Calculated properties

| compound | system | theory | remark | ruthenium-carbon distance in the activated complex (bond being broken) [Å] | TS imaginary mode frequency with a frozen slab (absolute value) [cm^-1] | q$_{ads}$(TS), net Bader charge [e] | change in forward activation energy on including zero-point energy [eV] |
|---|---|---|---|---|---|---|---|
| the reaction Ru(CH2CHCHCH2)(PhEt)* → Ru(PhEt)* + CH2CHCHCH2* on Ru(0001) precovered with 10.1 H per nm² | 1.59 nm² cell, PhEt: ethylbenzene | rev-vdW-DF2 | the barrier may be far too high, as the path may not begin at the reactant's lowest pose; the search may have missed a lower arrangement of the layer; the saddle is mainly another motion than the bond's breaking | 2.98 | 29 | -0.11 | -0.04 |